First-principles data

crystal & space group & system & experimental value & functional & remark & result \\
\hline
Sc$_2$Se & - & (100)-oriented film, about 7 Å thick & - & HSEsol & - & computed energy gap 0.0 eV \\
SnSi3 & Pmmn & (100) surface, 6.0 Å film, hydrogen-capped & - & HISS+SOC & - & ionisation energy 5.4 eV \\
HfTiV$_2$Se$_8$ & - & neutral vacancy on the Se sublattice (next to 2 Hf and 1 V) in a sheet, 36-atom cell, from the pure elements & - & BEEF-vdW & doubtful: it includes the strain energy of another functional's geometry & formation energy E$_f$ 1.7 eV \\
Nb3W3Mo & Cm & neutral W vacancy (site 1 of 3), 28-atom cell, from the pure elements & - & PET-OMAD-S (machine-learned potential) & - & formation energy E$_f$ 3.7 eV \\
MnNiN$_2$ & I-42d, no. 122 & Cu substitutional on Ni, 1 in 8 & - & r2SCAN+rVV10 & - & near-Fermi-level density of states (DOS, window half-width ≈ 0.4 eV) 0.669 states/eV per atom \\
Pd$_4$Cu$_3$In$_2$ & C2/m, no. 12 & neutral Cu-on-Pd antisite defect (next to 6 Cu, 3 In and 3 Pd), 36-atom cell, from the pure elements & - & hybrid DFT (HSE06) & doubtful: it includes the strain energy of another functional's geometry & formation energy E$_f$ 0.8 eV \\
Hf$_6$Fe$_2$CoN$_6$ & Fmmm, no. 69 & - & - & DFT (r2SCAN) & - & mean atomic volume 12 Å3/atom \\
ZnSnSb$_2$ & I-42d, no. 122 & Ge substitutional on Sn, 1 in 10 & - & DFT (r2SCAN) & - & lattice parameter a 6.288 angstrom; c-axis length 12.63 angstrom; average distance from the impurity site to the 4 nearest atoms 2.683 angstrom; volumetric strain based on volume per atom -0.984 % \\
Fe2Co3Ni2 & - & (100) film, about 8 Å thick (on the ordered crystal's own axes), with Mn for the outermost Fe & - & HSEsol & - & near-Fermi-level density of states (DOS, window half-width ≈ 0.2 eV) 0.309 states/eV per atom; spin polarisation near the Fermi level -9.52 %; maximum atom-resolved spin moment 4.176 Bohr magnetons \\
Sr3Au2Sn & P4/mmm & (101) surface, 7.2 Å film & - & DFT (r2SCAN) & - & near-Fermi-level density of states (DOS, window half-width ≈ 0.2 eV) 0.463 states/eV per atom \\
GeO$_2$ & Ibam, no. 72 & - & GeO2 (rutile, P42/mnm): band gap = 4.68 eV & hybrid DFT (HSE06) & - & computed energy gap 5.2 eV \\
La7Pt28Al19Sn2 & P1 & close pair & - & DFT (r2SCAN) & - & near-Fermi-level density of states (DOS, window half-width ≈ 0.4 eV) 0.277 states/eV per atom; E(pair) − E(isolated defects) -1.314 eV \\
LaRhGa$_4$Ge$_2$ & P4/mmm, no. 123 & - & - & hybrid DFT (HSE06) & doubtful & Hill-averaged Poisson ratio 0.359; aggregate shear-wave velocity V$_S$ 1.994 km s⁻¹; Debye temperature from elastic wave velocities 250.5 K \\
TiSn$_2$TaS$_8$ & P2/m, no. 10 & two-dimensional crystal, 3 layers & - & r2SCAN+D3(BJ) & - & near-Fermi-level density of states (DOS, window half-width ≈ 0.2 eV) 0.170 states/eV per atom \\
Ca$_3$Pt$_3$Cu & Cmcm, no. 63 & neutral vacancy on the Cu sublattice, 42-atom cell & - & DFT (r2SCAN) & - & near-Fermi-level density of states (DOS, window half-width ≈ 0.4 eV) 0.381 states/eV per atom \\
TiVO4 & C2/m & (001) surface, 12.3 Å film & - & AM05 & - & computed energy gap 0.0 eV \\